formula, system, theory, remark, isotropic component of the ⁹¹Zr hyperfine tensor [MHz]
m-ZrO2, "Cd on the Zr site (Cd(Zr)), charge -1, spin 1/2, about C1 symmetry, nucleus: Zr with 7 O at 2.10 to 2.17 Å, 2.1 Å from the atom with the most spin", PBEsol on HSE06 geometries, this charge is never the stable one; the isotropic part is numerically unsure by about 3 MHz; the isotropic part lacks core polarization, 10.1